With r²SCAN, we obtain for the N$_{i}$ defect in Zr$_4$SiC$_3$ [P6$_3$/mmc, #194] a single-atom nitrogen binding energy in the host of 1.35 eV, a volume change on inserting one N atom of 5.4 Å³ and a difference in total cell magnetic moment (with minus without one interstitial N atom) of 0.00 μB.

With r²SCAN, we obtain for the N$_{i}$ defect in half-Heusler DyPtBi (remark: 4f moments left out) a single-atom nitrogen binding energy in the host of -1.89 eV, a volume change on inserting one N atom of 14.4 Å³ and a difference in total cell magnetic moment (with minus without one interstitial N atom) of 0.00 μB.

Calculations on the N$_{i}$ defect in Y$_4$HfN$_5$ (yttrium hafnium nitride) [I4/m, #87] with r²SCAN yield a single-atom nitrogen binding energy in the host of -1.00 eV, a volume change on inserting one N atom of 11.0 Å³ and a difference in total cell magnetic moment (with minus without one interstitial N atom) of 0.00 μB.

With r²SCAN, we obtain for the N$_{i}$ defect in Sc$_3$Pt$_7$Si$_4$ (scandium platinum silicide) [C2/m, #12] a single-atom nitrogen binding energy in the host of -0.61 eV, a volume change on inserting one N atom of 6.6 Å³ and a difference in total cell magnetic moment (with minus without one interstitial N atom) of 0.00 μB.

Calculations on the N$_{i}$ defect in CoNi$_7$Si$_8$ (cobalt nickel silicide) [P-1, #2] with r²SCAN yield a single-atom nitrogen binding energy in the host of -1.74 eV, a volume change on inserting one N atom of 9.6 Å³ and a difference in total cell magnetic moment (with minus without one interstitial N atom) of 0.00 μB.

With r²SCAN, we obtain for interstitial N in HfNb5C4 [C2/m] a single-atom nitrogen binding energy in the host of 2.86 eV, a volume change on inserting one N atom of 0.8 Å³ and a difference in total cell magnetic moment (with minus without one interstitial N atom) of 0.00 μB.

With r²SCAN, we obtain for the N$_{i}$ defect in orthorhombic perovskite SrHfO$_3$ [Pnma, #62] a single-atom nitrogen binding energy in the host of -4.17 eV, a volume change on inserting one N atom of 8.3 Å³ and a difference in total cell magnetic moment (with minus without one interstitial N atom) of 1 μB.

Calculations on the N$_{i}$ defect in MgMo$_2$O$_7$ (magnesium molybdenum oxide) [P2$_1$/c, #14] with r²SCAN yield a single-atom nitrogen binding energy in the host of -3.02 eV, a volume change on inserting one N atom of 0.6 Å³ and a difference in total cell magnetic moment (with minus without one interstitial N atom) of 1 μB.

With r²SCAN, we obtain for the N$_{i}$ defect in Cu$_5$Ge$_2$ (copper germanide) [Cmcm, #63] (remark: sensitive to the k-mesh, with the framework broken) a single-atom nitrogen binding energy in the host of -1.88 eV.

With r²SCAN, we obtain for the N$_{i}$ defect in Co-Ni compound Co$_{14}$Ni [P4$_2$/mnm, #136] a single-atom nitrogen binding energy in the host of -1.07 eV, a volume change on inserting one N atom of 7.6 Å³ and a difference in total cell magnetic moment (with minus without one interstitial N atom) of -0.39 μB.

With LDA, we obtain for interstitial N in Ti5Si [R32] a single-atom nitrogen binding energy in the host of 3.04 eV, a volume change on inserting one N atom of 4.4 Å³ and a difference in total cell magnetic moment (with minus without one interstitial N atom) of 0.00 μB.

With r²SCAN, we obtain for the N$_{i}$ defect in Zr$_3$InN (zirconium indium nitride) [Cmcm, #63] a single-atom nitrogen binding energy in the host of 1.98 eV, a volume change on inserting one N atom of 5.8 Å³ and a difference in total cell magnetic moment (with minus without one interstitial N atom) of 0.00 μB.